{"formula": "reaction Rh(acac)(cod)* → Rh(CH3C(O)CHC(CH2)O)(cod)* + H* on Rh(111) precovered with 3.8 NH per nm²", "case": "1.57 nm² cell, acac: acetylacetonate, cod: 1,5-cyclooctadiene", "xc": "harmonic transition-state theory on rev-vdW-DF2", "remark": "this method missed its lab check on clean surfaces' barriers; the barrier may be too high, as the path starts above the reactants' lowest state; may be too fast, as any rise to the separated fragments isn't counted", "log10 of the forward rate coefficient in s⁻¹ at 200 °C": 6.4, "log10 of the forward rate coefficient in s⁻¹ at 300 °C": 7.6, "log10 of the forward rate coefficient in s⁻¹ at 400 °C": 8.4}
{"formula": "MoO* dissociation to Mo* and O* on the Mo(111) surface", "xc": "harmonic transition-state theory on RPBE//rev-vdW-DF2", "log10 of the forward rate coefficient in s⁻¹ at 200 °C": 4.5, "log10 of the forward rate coefficient in s⁻¹ at 300 °C": 6.0, "log10 of the forward rate coefficient in s⁻¹ at 400 °C": 7.1, "common logarithm of the rate constant of the back reaction in s⁻¹ per site, at 300 °C and unit coverages": 10.1}
{"formula": "the reaction CH3CC* → CH2CC* + H* on Ni/Si-terminated NiSi(111)", "xc": "harmonic transition-state theory on optB88-vdW//rev-vdW-DF2", "remark": "the same calculation in rev-vdW-DF2 missed its lab check on barriers", "log10 of the forward rate coefficient in s⁻¹ at 200 °C": 6.6, "log10 of the forward rate coefficient in s⁻¹ at 300 °C": 7.7, "log10 of the forward rate coefficient in s⁻¹ at 400 °C": 8.5, "common logarithm of the rate constant of the back reaction in s⁻¹ per site, at 300 °C and unit coverages": 4.8}
{"formula": "formation of Al(N(CH₃)₂)* and Br* from Al(N(CH₃)₂)Br* on the Al-terminated (110) facet of Al₃Ta", "xc": "harmonic transition-state theory on RPBE//rev-vdW-DF2", "log10 of the forward rate coefficient in s⁻¹ at 200 °C": 5.7, "log10 of the forward rate coefficient in s⁻¹ at 300 °C": 6.8, "log10 of the forward rate coefficient in s⁻¹ at 400 °C": 7.7, "common logarithm of the rate constant of the back reaction in s⁻¹ per site, at 300 °C and unit coverages": 12.6}
{"formula": "reaction Hdmpd* → dmpd* + H* on Ru(10-11)", "case": "Hdmpd: 2,4-dimethyl-1,3-pentadiene, dmpd: 2,4-dimethylpentadienyl", "xc": "harmonic transition-state theory on RPBE//rev-vdW-DF2", "log10 of the forward rate coefficient in s⁻¹ at 200 °C": 8.8, "log10 of the forward rate coefficient in s⁻¹ at 300 °C": 9.5, "log10 of the forward rate coefficient in s⁻¹ at 400 °C": 10.0, "common logarithm of the rate constant of the back reaction in s⁻¹ per site, at 300 °C and unit coverages": 5.4, "log10 of the fraction of gas-phase collisions with the surface that lead to reaction at 300 °C": -2.7}
{"formula": "C₂H₅* dissociation to CH₃CH* + H* at the (111) surface of iridium", "xc": "harmonic transition-state theory on optB88-vdW//rev-vdW-DF2", "remark": "the same calculation in rev-vdW-DF2 missed its lab check on barriers", "log10 of the forward rate coefficient in s⁻¹ at 200 °C": 9.0, "log10 of the forward rate coefficient in s⁻¹ at 300 °C": 9.6, "log10 of the forward rate coefficient in s⁻¹ at 400 °C": 10.1, "common logarithm of the rate constant of the back reaction in s⁻¹ per site, at 300 °C and unit coverages": 8.2}
{"formula": "O₂* dissociation to 2 O* on Si-terminated tetragonal MoSi₂(112) in the presence of preadsorbed oxygen (12.1 atoms/nm²)", "case": "cell cross-section 1.24 nm^2", "xc": "harmonic transition-state theory on RPBE//rev-vdW-DF2", "remark": "the surface itself rearranges; it may split as it lands; the layer has a lower arrangement that the search missed; the layer rearranges into a higher form than its reference, and a lower one may exist; may include a further rebuilding of the surface; the path may rise further; only an estimate, as no saddle converged", "log10 of the forward rate coefficient in s⁻¹ at 200 °C": 5.0, "log10 of the forward rate coefficient in s⁻¹ at 300 °C": 6.5, "log10 of the forward rate coefficient in s⁻¹ at 400 °C": 7.5}
{"formula": "the reaction acac* → CH3CCHC(CH3)O* + O* on Al/Ir-terminated IrAl(110)", "case": "acac: acetylacetonate", "xc": "harmonic transition-state theory on RPBE//rev-vdW-DF2", "log10 of the forward rate coefficient in s⁻¹ at 200 °C": 8.7, "log10 of the forward rate coefficient in s⁻¹ at 300 °C": 9.4, "log10 of the forward rate coefficient in s⁻¹ at 400 °C": 9.9, "common logarithm of the rate constant of the back reaction in s⁻¹ per site, at 300 °C and unit coverages": 5.9}
{"formula": "reaction Ni(dmap)2* + H* → Ni(dmap)* + Hdmap* on Al/Ni-terminated NiAl(110)", "case": "Hdmap: 1-dimethylamino-2-propanol, dmap: 1-dimethylamino-2-propoxide", "xc": "harmonic transition-state theory on r2SCAN+rVV10//rev-vdW-DF2", "remark": "the same calculation in rev-vdW-DF2 missed its lab check on barriers; a lower path, on which other bonds change too, may exist; only an estimate, as no saddle converged", "log₁₀(k1/s⁻¹), forward step, per site with θ = 1 for each adsorbed reactant, T = 200 °C": 3.1, "log₁₀(k1/s⁻¹), forward step, per site with θ = 1 for each adsorbed reactant, T = 300 °C": 5.0, "log₁₀(k1/s⁻¹), forward step, per site with θ = 1 for each adsorbed reactant, T = 400 °C": 6.4, "common logarithm of the rate constant of the back reaction in s⁻¹ per site, at 300 °C and unit coverages": 4.6}
{"formula": "reaction Ti(N(CH3)2)2* → Ti(N(CH3)2)* + N(CH3)2* on Si-terminated C54-TiSi2(111)", "xc": "harmonic transition-state theory on optB88-vdW//rev-vdW-DF2", "remark": "the same calculation in rev-vdW-DF2 missed its lab check on barriers", "log10 of the forward rate coefficient in s⁻¹ at 200 °C": 11.7, "log10 of the forward rate coefficient in s⁻¹ at 300 °C": 12.0, "log10 of the forward rate coefficient in s⁻¹ at 400 °C": 12.3, "common logarithm of the rate constant of the back reaction in s⁻¹ per site, at 300 °C and unit coverages": 11.1}
{"formula": "CH₂NH₂* ⟶ CHNH₂* + H* dissociation on the mixed Ru/Si-terminated (110) facet of RuSi (CsCl type)", "xc": "harmonic transition-state theory on rev-vdW-DF2", "remark": "this method missed its lab check on barriers", "log10 of the forward rate coefficient in s⁻¹ at 200 °C": 5.8, "log10 of the forward rate coefficient in s⁻¹ at 300 °C": 7.0, "log10 of the forward rate coefficient in s⁻¹ at 400 °C": 7.8, "common logarithm of the rate constant of the back reaction in s⁻¹ per site, at 300 °C and unit coverages": 7.4}
{"formula": "elementary step SiHI₂* + * → SiI₂* + H* on tetragonal WSi₂(112) with Si termination", "xc": "harmonic transition-state theory on rev-vdW-DF2", "remark": "this method missed its lab check on barriers; no saddle, as the path falls straight to the products", "log10 of the forward rate coefficient in s⁻¹ at 200 °C": 9.5, "log10 of the forward rate coefficient in s⁻¹ at 300 °C": 9.9, "log10 of the forward rate coefficient in s⁻¹ at 400 °C": 10.3}